DFT results

With HSE06-D3(BJ)//r2SCAN+rVV10, we obtain for the reaction O-H* + Ru(PhEt)(Et-chd) → O-Ru(PhEt)(Et-chd·H)* (Ru(PhEt)(Et-chd) = (1-ethyl-1,4-cyclohexadiene)(ethylbenzene)ruthenium) at a full inhibitor layer of trimethoxy(propyl)silane (bound by Si(nPr)(OMe)3 + H* → SiC5H13O2* + CH4O; 2.8 per nm²) on amorphous SiO2 with 4.1 OH per nm² (1.45 nm² cell) (remark: not checked against measurements; a structure isn't fully relaxed; from a constrained structure, not a true saddle; one patch of a glass that a learned potential made; the slab has a lower form) a TS energy relative to separated reactants of 5.66 eV and a shift of the transition-state energy by the inhibitor, inhibited less uninhibited surface, each at its best site of 6.47 eV.